## Ta$_{2}$NbV$_{3}$AsP$_{5}$ (Cm)
DFT-HSE06 results
remark: doubtful: it includes the strain energy of another functional's geometry
formation energy referenced to the Cm phases of Ta$_{2}$Nb$_{4}$AsP$_{5}$ and Ta$_{2}$V$_{4}$AsP$_{5}$: 5.171 meV per atom

## Mg$_{4}$GeSe$_{4}$S (Cm)
TASK results
hole effective mass (harmonic mean over directions): 0.198 m_e